DFT results

LaCoB4 in Pbam, no. 55, (0 1 1) surface by DFT-r2SCAN → electron work function 3.80 eV
Nb2SeS2 in P21/c, no. 14 by optB88-vdW → enthalpy of formation -1.16 eV/atom